DFT-PBEsol run on rhombohedral MgY4ScFe2 (space group No. 166) finished: density of states within about 0.2 eV of the Fermi level = 1.707 states/eV per atom, spin polarisation near the Fermi level = -47.01 %, largest spin moment on one atom = 2.368 μB